First-principles data

V (Im-3m), (001) surface, 8.9 Å film | DFT (PBEsol) | N(E) within ~0.2 eV of EF 1.028 states/eV per atom
HfTiTe₆ (P1) | HSE06+D3(BJ) | N(E) within ~0.4 eV of EF 0.262 states/eV per atom
PbTi3O7 (P21/m), In substituting for Pb, 1 in 4 | HISS | computed maximum gap around the Fermi energy 3.096 eV | computed ε(lowest unoccupied) − ε(highest occupied) 0.426 eV | net magnetic moment of the simulation cell (spin only) 1 μB | maximum atom-resolved spin moment 0.338 μB
SrAg₂GaSi, (100)-oriented film, about 9 Å thick (on the ordered crystal's own axes) | r2SCAN meta-GGA | workfunction 3.50 eV
high-temperature BaSiO₃, Cr incorporated on the Si sublattice (Cr_{Si}), 1 in 8 | r2SCAN meta-GGA | ΔE_sub 3.21 eV
MgZn7Se2Te6 (P1), neutral Se-on-Te antisite (site 5 of 6), 32-atom cell | GW (G0W0 from r2SCAN) | computed maximum gap around the Fermi energy 2.289 eV | computed ε(lowest unoccupied) − ε(highest occupied) 2.289 eV
Pt3PdCoNiSi6 (Pm) | PET-OMat-S (machine-learned potential) | V/N 13.7 Å³/atom
CsIn₅S₈ (C2/m) | HSE06 hybrid DFT | computed maximum gap around the Fermi energy 2.363 eV | computed ε(lowest unoccupied) − ε(highest occupied) 2.363 eV
CsK₂YI₆ (R3) | HSE06 hybrid DFT | a 8.806 Å | cell length c 23.39 Å
MnFeCo₂ (P4/mmm) | r2SCAN+rVV10 (remark: doubtful: it includes the strain energy of another functional's geometry) | formation energy per atom -0.24 eV per atom
Si₄C (Imm2), neutral vacancy on the Si sublattice (V_{Si}) (site 3 of 5), 30-atom cell | GFN1-xTB (tight binding) | N(E) within ~0.4 eV of EF 0.086 states/eV per atom
LuScO₃(100) slab (Pnma), 5.6 Å film | HSE06 hybrid DFT | electron affinity (EA) 2.37 eV
KLiTiCrSe₄ (P2/m) | HSE06 hybrid DFT | maximum atom-resolved spin moment 3.172 μB
Ti4Fe3Pd (P4/mmm), neutral Fe vacancy (site 2 of 3), 32-atom cell, from the pure elements | MACE-MPA-0 (machine-learned potential) | defect formation energy 1.63 eV
SrIrCuZn (R3m) | DFT-LDA | N(E) within ~0.2 eV of EF 0.450 states/eV per atom | average Fermi velocity 4.768 10⁵ m/s
Sc4Pd2CuIn (R-3m), (10-10) surface, 5.4 Å film | MACE-MPA-0 (machine-learned potential) | specific surface energy 1.15 J m⁻²